First-principles data

## isolated neutral O–W atom pair, lowest-lying state found, measured from the free-atom dissociation limit
scalar-relativistic PBE0 results
remark: not checked against measurements
interaction energy ΔE_int at 0.2 Å: 9269.9 eV
interaction energy ΔE_int at 0.25 Å: 5673.3 eV
interaction energy ΔE_int at 0.3 Å: 3680.5 eV
interaction energy ΔE_int at 0.35 Å: 2453.4 eV
interaction energy ΔE_int at 0.4 Å: 1684.9 eV
interaction energy ΔE_int at 0.45 Å: 1193.4 eV

## an isolated pair of neutral O and Tc atoms, lowest electronic state found, relative to the separate atoms
scalar-relativistic LDA results
remark: not checked against measurements
interaction energy ΔE_int at 1 Å: 29.55 eV
interaction energy ΔE_int at 1.1 Å: 13.04 eV
interaction energy ΔE_int at 1.2 Å: 3.330 eV
interaction energy ΔE_int at 1.3 Å: -2.274 eV
interaction energy ΔE_int at 1.4 Å: -5.271 eV
interaction energy ΔE_int at 1.5 Å: -6.598 eV

## an isolated pair of neutral Mo and Sn atoms, lowest electronic state found, relative to the separate atoms
scalar-relativistic r²SCAN results
remark: not checked against measurements
interaction energy ΔE_int at 1.4 Å: 47.52 eV
interaction energy ΔE_int at 1.5 Å: 31.70 eV
interaction energy ΔE_int at 1.6 Å: 20.33 eV
interaction energy ΔE_int at 1.8 Å: 7.586 eV
interaction energy ΔE_int at 2 Å: 1.953 eV
interaction energy ΔE_int at 2.2 Å: -0.373 eV

## isolated neutral Kr–Tc atom pair, lowest-lying state found, measured from the free-atom dissociation limit
scalar-relativistic ωB97M-V results
remark: not checked against measurements
interaction energy ΔE_int at 1.3 Å: 54.51 eV
interaction energy ΔE_int at 1.4 Å: 36.34 eV
interaction energy ΔE_int at 1.5 Å: 24.39 eV
interaction energy ΔE_int at 1.6 Å: 16.44 eV
interaction energy ΔE_int at 1.8 Å: 7.510 eV
interaction energy ΔE_int at 2 Å: 3.480 eV

## an isolated pair of neutral C and Hf atoms, lowest electronic state found, relative to the separate atoms
scalar-relativistic PBE0 results
remark: not checked against measurements; lacks spin-orbit coupling, which matters here
interaction energy ΔE_int at 1.4 Å: 0.287 eV
interaction energy ΔE_int at 1.5 Å: -2.283 eV
interaction energy ΔE_int at 1.6 Å: -3.760 eV

## isolated neutral Zr–Au atom pair, lowest-lying state found, measured from the free-atom dissociation limit
scalar-relativistic PBE0 results
remark: not checked against measurements
interaction energy ΔE_int at 1.4 Å: 40.08 eV
interaction energy ΔE_int at 1.5 Å: 25.18 eV
interaction energy ΔE_int at 1.6 Å: 15.53 eV
interaction energy ΔE_int at 1.8 Å: 4.989 eV
interaction energy ΔE_int at 2 Å: 0.253 eV
interaction energy ΔE_int at 2.2 Å: -1.854 eV

## isolated neutral P–Ar atom pair, lowest-lying state found, measured from the free-atom dissociation limit
scalar-relativistic MP2 results
remark: not checked against measurements
interaction energy ΔE_int at 0.15 Å: 9683.5 eV
interaction energy ΔE_int at 0.2 Å: 5571.4 eV
interaction energy ΔE_int at 0.25 Å: 3512.3 eV
interaction energy ΔE_int at 0.3 Å: 2400.5 eV
interaction energy ΔE_int at 0.35 Å: 1742.6 eV
interaction energy ΔE_int at 0.4 Å: 1244.1 eV

## isolated neutral Tc–La atom pair, lowest-lying state found, measured from the free-atom dissociation limit
scalar-relativistic CCSD(T) results
remark: not checked against measurements
interaction energy ΔE_int at 0.9 Å: 412.7 eV
interaction energy ΔE_int at 1 Å: 258.7 eV
interaction energy ΔE_int at 1.1 Å: 160.3 eV
interaction energy ΔE_int at 1.2 Å: 98.19 eV
interaction energy ΔE_int at 1.3 Å: 59.22 eV
interaction energy ΔE_int at 1.4 Å: 34.69 eV

## isolated neutral Sc–Ir atom pair, lowest-lying state found, measured from the free-atom dissociation limit
scalar-relativistic PBE0 results
remark: not checked against measurements; lacks spin-orbit coupling, which matters here
interaction energy ΔE_int at 1.6 Å: -0.057 eV
interaction energy ΔE_int at 1.8 Å: -4.114 eV

## isolated neutral Cl–Pb atom pair, lowest-lying state found, measured from the free-atom dissociation limit
scalar-relativistic CCSD(T) results
remark: not checked against measurements; less sure, as one determinant describes the pair poorly
interaction energy ΔE_int at 0.5 Å: 1994.2 eV

## an isolated pair of neutral Be and Hg atoms, lowest electronic state found, relative to the separate atoms
scalar-relativistic MP2 results
remark: not checked against measurements
interaction energy ΔE_int at 0.5 Å: 536.1 eV
interaction energy ΔE_int at 0.6 Å: 312.8 eV
interaction energy ΔE_int at 0.7 Å: 192.6 eV
interaction energy ΔE_int at 0.8 Å: 119.5 eV
interaction energy ΔE_int at 0.9 Å: 75.01 eV
interaction energy ΔE_int at 1 Å: 48.23 eV

## isolated neutral Ne–Rh atom pair, lowest-lying state found, measured from the free-atom dissociation limit
scalar-relativistic CCSD(T) results
remark: not checked against measurements
interaction energy ΔE_int at 0.6 Å: 485.8 eV
interaction energy ΔE_int at 0.7 Å: 282.3 eV
interaction energy ΔE_int at 0.8 Å: 173.5 eV
interaction energy ΔE_int at 1 Å: 70.76 eV
interaction energy ΔE_int at 1.1 Å: 45.22 eV
interaction energy ΔE_int at 1.2 Å: 28.75 eV